formula; space group; functional; result
orthorhombic KMnO₄; Pnma, #62; r2SCAN; "shortest Mn–O distance 1.59 Å; shortest K–O distance 2.76 Å"
CeMgPa2O8; I-4m2; r2SCAN with spin–orbit coupling; "spin splitting of the valence band 0.00 meV; conduction band spin-splitting energy 0.00 meV"
Tl2CdSiSe4; I-42m; r2SCAN+rVV10; "average Bader charge of Tl 0.57 e; average Bader charge of Cd 0.81 e; average Bader charge of Si 2.17 e; average Bader charge of Se -1.03 e"
AgBiPtTe3; Pnma; r2SCAN+rVV10; "shortest Pt–Te distance 2.64 Å; shortest Ag–Te distance 2.84 Å; shortest Bi–Pt distance 2.99 Å"